Calculated properties

1. TiNi2Pt10Zn3 [P4/mmm], (100) surface: r2SCAN meta-GGA surface energy 2.05 J m-2
2. Ti3V2As3 (titanium vanadium arsenide) [P6_3/mcm], (0001) facet: r2SCAN+rVV10 surface energy 1.60 J m-2
3. Cs2UO4 (cesium uranium oxide) [Pnma], (001) facet: r2SCAN+rVV10 surface energy 0.33 J m-2
4. AgPd7O12 (silver palladium oxide) [P2/m], (101) facet: r2SCAN meta-GGA surface energy 1.34 J m-2
5. ScGa3N4 (scandium gallium nitride) [Pmn2_1], (010) facet: r2SCAN meta-GGA surface energy 1.68 J m-2
6. orthorhombic antiperovskite Ca3OSi (120) surface [Pnma]: r2SCAN meta-GGA surface energy 1.01 J m-2
7. As15Cd7MoSe (010) surface [P1]: r2SCAN+rVV10 (remark: perhaps lowered by a distortion) surface energy 0.48 J m-2
8. O48OsSi15Ti8 (110) surface [P1]: r2SCAN meta-GGA surface energy 0.77 J m-2
9. RhIrSb (rhodium iridium antimonide) [Pnma], (100) facet: r2SCAN meta-GGA surface energy 1.19 J m-2
10. Y-Pt-Ag compound Y6Pt7Ag [R-3], (02-21) facet: r2SCAN meta-GGA surface energy 1.25 J m-2
11. AlWO4 [C2/m], (11-1) surface: r2SCAN meta-GGA surface energy 1.65 J m-2
12. LaSi2 (lanthanum silicide) [P4_2/mmc], (113) facet: r2SCAN meta-GGA surface energy 0.80 J m-2